First-principles data

| Formula | System | Method | Remark | Scatter (1σ) of the core-level In 3d binding-energy shift (over 28 sites where that is In) [eV] |
|---|---|---|---|---|
| amorphous oxide of In and Zn in the atomic ratio 5:1 | metal atom (of those within 4 Å) whose 1s level changes most at an O vacancy (charge +2) | HSE06 ΔSCF on r2SCAN geometries | not checked against measurements; a learned potential made the glass; some sites aren't minima in HSE06; some sites include a lasting rearrangement of the glass | 0.30 |